Calculations on hafnium vanadium phosphide (HfV6P4) (P-6m2) (in the HfCr6P4 lattice) with MACE-MPA-0 (machine-learned potential) yield a modulus of rigidity (Hill average) of 117.4 GPa, a VRH-averaged elastic modulus E of 314.7 GPa, a single-crystal elastic constant C11 of 483.6 GPa, a single-crystal elastic constant C12 of 295.6 GPa, a single-crystal elastic constant C13 of 253.6 GPa and a single-crystal elastic constant C33 of 415.1 GPa.

Calculations on Ag2MgCl2Br2 (Cmmm) with DFT-r2SCAN yield a modulus of rigidity (Hill average) of 10.39 GPa, a VRH-averaged elastic modulus E of 28.24 GPa, a Poisson's ratio νH in the Hill approximation of 0.359, a polycrystalline longitudinal sound velocity of 3.235 km/s and an isotropic aggregate VS of 1.519 km/s.

Calculations on HfVO4 (I41md) with MACE-MPA-0 (machine-learned potential) yield a modulus of rigidity (Hill average) of 88.44 GPa, a VRH-averaged elastic modulus E of 231.0 GPa, a single-crystal elastic constant C11 of 388.1 GPa, a single-crystal elastic constant C12 of 52.76 GPa, a single-crystal elastic constant C13 of 140.6 GPa and a single-crystal elastic constant C33 of 342.1 GPa.

Calculations on niobium titanium nitride (NbTiN) (P4/nmm) with MACE-MPA-0 (machine-learned potential) yield a modulus of rigidity (Hill average) of 97.40 GPa, a VRH-averaged elastic modulus E of 251.9 GPa, a single-crystal elastic constant C11 of 326.7 GPa, a single-crystal elastic constant C12 of 182.9 GPa, a single-crystal elastic constant C13 of 115.4 GPa and a single-crystal elastic constant C33 of 349.7 GPa.

Calculations on cesium lead iodide (CsPbI3) (Cmcm) with DFT-PBEsol yield a modulus of rigidity (Hill average) of 6.41 GPa, a VRH-averaged elastic modulus E of 16.84 GPa, a total-energy difference E − E_Pnma of 13.07 meV per atom, a Poisson's ratio νH in the Hill approximation of 0.313 and a polycrystalline longitudinal sound velocity of 2.090 km/s.

Calculations on magnesium hafnium boride (MgHf2B6) (P6/mmm) (in the MgTi2B6 lattice) with PET-OMat-S (machine-learned potential) yield a modulus of rigidity (Hill average) of 274.9 GPa, a VRH-averaged elastic modulus E of 641.6 GPa, a single-crystal elastic constant C11 of 699.3 GPa, a single-crystal elastic constant C12 of 128.2 GPa, a single-crystal elastic constant C13 of 147.2 GPa and a single-crystal elastic constant C33 of 645.2 GPa.

With PET-MAD-S 1.6 (machine-learned potential), we obtain for calcium mercury germanide (CaHgGe) (P63mc) a modulus of rigidity (Hill average) of 28.60 GPa, a VRH-averaged elastic modulus E of 72.94 GPa, a total-energy difference E − E_P63/mmc of -22.23 meV per atom, a Poisson's ratio νH in the Hill approximation of 0.275, a polycrystalline longitudinal sound velocity of 3.522 km/s and an isotropic aggregate VS of 1.961 km/s.

Calculations on aluminum gallium antimonide (Al4GaSb5) (I-4) with PET-MAD-S 1.6 (machine-learned potential) yield a modulus of rigidity (Hill average) of 26.39 GPa, a VRH-averaged elastic modulus E of 67.41 GPa, a single-crystal elastic constant C11 of 80.36 GPa, a single-crystal elastic constant C12 of 32.34 GPa, a single-crystal elastic constant C13 of 38.81 GPa and a single-crystal elastic constant C33 of 73.44 GPa.

Calculations on tungsten aluminum indium sulfide (W2AlInS8) (Cm) with PET-OMAD-S (machine-learned potential) yield a modulus of rigidity (Hill average) of 33.77 GPa, a VRH-averaged elastic modulus E of 84.15 GPa, a Poisson's ratio νH in the Hill approximation of 0.246, a polycrystalline longitudinal sound velocity of 4.239 km/s, an isotropic aggregate VS of 2.461 km/s and a Debye temperature (elastic) of 304.6 K.

Calculations on CdCuGaHgSe4 (I-4) with PET-OMAD-S (machine-learned potential) yield a modulus of rigidity (Hill average) of 19.94 GPa, a VRH-averaged elastic modulus E of 53.65 GPa, a single-crystal elastic constant C11 of 72.05 GPa, a single-crystal elastic constant C12 of 48.74 GPa, a single-crystal elastic constant C13 of 50.47 GPa and a single-crystal elastic constant C33 of 76.53 GPa.

With MACE-MPA-0 (machine-learned potential), we obtain for AsCs2Eu2P (P4mm) a modulus of rigidity (Hill average) of 7.69 GPa, a VRH-averaged elastic modulus E of 20.49 GPa, a single-crystal elastic constant C11 of 31.35 GPa, a single-crystal elastic constant C12 of 10.12 GPa, a single-crystal elastic constant C13 of 17.02 GPa and a single-crystal elastic constant C33 of 34.08 GPa.

With MACE-MPA-0 (machine-learned potential), we obtain for scandium nickel vanadium oxide (Sc2NiVO6) (R3) a modulus of rigidity (Hill average) of 62.39 GPa, a VRH-averaged elastic modulus E of 167.5 GPa, a single-crystal elastic constant C11 of 291.5 GPa, a single-crystal elastic constant C12 of 164.1 GPa, a single-crystal elastic constant C13 of 119.9 GPa and a single-crystal elastic constant C33 of 228.1 GPa.